Simulation summary

HSE06 gives the (110) surface of Mg3Y4Ru2 (space group P2/m) (10.2 Å film) (remark: doubtful: it includes the strain energy of another functional's geometry) a surface energy of 1.17 J/m2. PET-MAD-S 1.6 (machine-learned potential) predicts that the (110) surface plane of Ti₂ScSb (space group #63) (7.8 Å film) has a surface energy of 1.91 J/m2. mBEEF predicts that the (100) surface plane of GaCu₂LaGe (space group #129) (8.4 Å film) (remark: doubtful: it includes the strain energy of another functional's geometry) has a surface energy of 1.30 J/m2. r2SCAN+rVV10 gives the (010) surface plane of Ni₄Pt₃Fe (space group #71) (5.6 Å film) (remark: doubtful: it includes the strain energy of another functional's geometry) a surface energy of 2.68 J/m2. HSE06 predicts that the (010) surface plane of ZnCd₃S₃Te (space group #8) (4.1 Å film) has a surface energy of 0.21 J/m2. WC gives the (110) surface plane of AlSc₂Y (space group #99) (11.7 Å film) (remark: doubtful: it includes the strain energy of another functional's geometry) a surface energy of 1.17 J/m2. PBEsol predicts that the (110) surface plane of BiAgSr (space group #216) (5.0 Å film) has a surface energy of 0.63 J/m2. PBEsol predicts that the (10-10) surface plane of NiHf₂AsP (space group #194) (6.5 Å film) has a surface energy of 2.04 J/m2.